Ni2MnCu (space group C2/c) by AM05 (remark: not the ground state; doubtful: it includes the strain energy of another functional's geometry) => formation energy 0.09 eV/atom
Zr$_{2}$In (space group P6$_{3}$/mmc) by revTPSS (remark: doubtful: it includes the strain energy of another functional's geometry) => formation energy -0.32 eV/atom
YTi$_{3}$Al$_{8}$ (space group R3m) by r2SCAN+SOC => formation energy -0.40 eV/atom
Li$_{3}$Te$_{2}$ (space group P$\bar{3}$m1) by HSE06 => formation energy -0.85 eV/atom
BaRh2Sb (space group R-3m) by r2SCAN => formation energy -0.62 eV/atom
VNi (space group P2/m) by SevenNet-l3i5 (machine-learned potential) => formation energy -0.16 eV/atom
elpasolite (NaK$_{2}$AlF$_{6}$) by WC => formation energy -3.18 eV/atom
LaRh$_{2}$Cu$_{4}$ (space group I4/mmm) by r2SCAN+SOC => formation energy -0.20 eV/atom
Ca2Pb3O8 (space group C2/m) by LDA (remark: doubtful: it includes the strain energy of another functional's geometry) => formation energy -1.87 eV/atom
PbSe$_{2}$O$_{6}$ (space group P2$_{1}$/c) by r2SCAN => formation energy -0.84 eV/atom
Fe6ZnSi (space group P4/mmm) by LDA (remark: doubtful: it relaxed to a cell whose proportions differ from the given one's by over 8%) => formation energy -0.18 eV/atom
Ag2GaSn (space group P4/mmm) by r2SCAN => formation energy 0.13 eV/atom
BaSrTiSe4 (space group P21/m) by LDA (remark: doubtful: it includes the strain energy of another functional's geometry) => formation energy -1.75 eV/atom
BaCo$_{2}$Sb$_{2}$ (space group I4/mmm) by PET-OMat-S (machine-learned potential) => formation energy -0.36 eV/atom
GeSbAs$_{2}$ (space group Cm) by HSE06 (remark: doubtful: it includes the strain energy of another functional's geometry) => formation energy 0.08 eV/atom
Ti2WRh (space group P4/mmm) by rSCAN => formation energy -0.48 eV/atom
Ag$_{2}$Cu$_{3}$ (space group C2/m) by HSE06 => formation energy 0.08 eV/atom
Zr$_{2}$TeSe$_{6}$ (space group C2/m) by HSE06 (remark: doubtful: it includes the strain energy of another functional's geometry) => formation energy -1.00 eV/atom
Cs$_{2}$GaScO$_{4}$ (space group P2/m) by MACE-MPA-0 (machine-learned potential) => formation energy -2.05 eV/atom
AuIn$_{2}$Sn$_{2}$Sb (space group R$\bar{3}$m) by HSE06 (remark: doubtful: it includes the strain energy of another functional's geometry) => formation energy 0.01 eV/atom
BaAl$_{2}$Ge$_{2}$ (space group I4/mmm) by BEEF-vdW (remark: doubtful: it relaxed to a cell whose proportions differ from the given one's by over 8%) => formation energy -0.40 eV/atom
BaCdCu2O4 (space group Cmmm) by MACE-MPA-0 (machine-learned potential) => formation energy -1.23 eV/atom
KVBr$_{5}$Cl (space group Imm2) by PBEsol => formation energy -1.10 eV/atom
CaAgLaGa (space group F-43m) by r2SCAN => formation energy -0.47 eV/atom
LaPtCuGa (space group R3m) by vdW-DF2 (remark: doubtful: it includes the strain energy of another functional's geometry) => formation energy -0.58 eV/atom
Sr$_{2}$AgHg (space group Amm2) by rev-vdW-DF2 => formation energy -0.42 eV/atom
BaAu$_{2}$AgZn$_{2}$ (space group P$\bar{3}$m1) by PBEsol => formation energy -0.39 eV/atom
InGeTe (space group R$\bar{3}$m) by LDA (remark: doubtful: it includes the strain energy of another functional's geometry) => formation energy -0.15 eV/atom
Cu3Au-type PdCu$_{3}$ by BEEF-vdW (remark: doubtful: it includes the strain energy of another functional's geometry) => formation energy -0.08 eV/atom
ScAgCuIn (space group F-43m) by r2SCAN => formation energy -0.32 eV/atom
ordered In$_{0.8}$Al$_{0.2}$As$_{0.2}$Sb$_{0.8}$ (space group R3m) by PET-OMat-S (machine-learned potential) => formation energy -0.13 eV/atom
CdSc$_{2}$O (space group R3m) by MACE-MPA-0 (machine-learned potential) => formation energy -1.62 eV/atom